According to DFT-PBEsol, LaTiBiO6 [P312] has a G<sub>Hill</sub> of 46.01 GPa, a Young's modulus E in the Hill approximation of 123.3 GPa, an elastic constant C<sub>11</sub> of 223.9 GPa, an elastic constant C<sub>12</sub> of 126.3 GPa and an elastic constant C<sub>13</sub> of 89.86 GPa. According to DFT-PBEsol, AlAs<sub>3</sub>GaY [C222<sub>1</sub>, no. 20] has a V/N of 26 Å3/atom. According to DFT-r2SCAN, AlNbO<sub>4</sub> (aluminium niobate) [Cmmm, no. 65] (+2% (100) biaxial strain) has a calculated smallest valence-to-conduction band gap at the same k-point of 1.958 eV. At the DFT-PBEsol level, Ca<sub>2</sub>SrZn [P4/mmm, no. 123] shows a V/N of 34 Å3/atom.